First-principles data

Q: What does LAK on r²SCAN geometries give for BAs (F-43m) at a substitutional O doping level of 5.7×10²⁰ cm⁻³ (As-site dopant fraction x = 1.56%) (periodic array of neutral dopants, at the undoped r2SCAN lattice, site symmetry mm2, no spin-orbit coupling) (remark: not checked against measurements; another form is close in energy, and other methods may prefer it)?
A: The calculated mean energy of the minority-spin impurity band in the gap (above the valence band edge) is 1.47 eV, the calculated bottom of the minority-spin impurity band in the gap (above the valence band edge) is 1.24 eV, the calculated top of the minority-spin impurity band in the gap (above the valence band edge) is 1.59 eV, the filling of the minority-spin impurity band in the gap is 0.0 %, the share on O of the minority-spin impurity band in the gap is 5 % and the share on O's neighbors of the minority-spin impurity band in the gap is 40 %.